Relaxed structures from a DFT study of the aqueous oxidation of the Ge-Ge bond of GeH2(GeH3)-GeH3 (a cluster model of germanium) by HOCl; 3 further explicit waters, one-step oxidation

They can include metastable forms and fragments. Learned potentials proposed many of the starting structures.

The products' complex (1 Cl, 3 Ge, 15 H and 4 O atoms, singlet), relaxed in B3LYP-D4 in a continuum of water:
23
pbc="F F F"
Ge -1.553 -1.806 0.143
Ge 0.867 -2.065 0.072
Ge 0.666 0.724 -3.096
O 0.909 1.326 -1.377
Cl -1.465 2.978 -0.388
O 1.625 -0.342 0.364
O 1.084 0.686 2.635
O -1.475 1.446 2.308
H -1.999 -1.58 1.598
H -2.194 -3.095 -0.403
H -1.953 -0.605 -0.726
H 1.518 -2.859 1.212
H 1.475 -2.402 -1.296
H -0.497 -0.279 -3.084
H 2.009 0.07 -3.43
H 0.363 1.96 -3.955
H 0.134 1.858 -1.049
H 1.425 0.055 1.295
H 1.33 0.364 -0.35
H 1.125 0.035 3.353
H 0.126 0.954 2.568
H -2.014 0.651 2.167
H -1.504 1.925 1.44
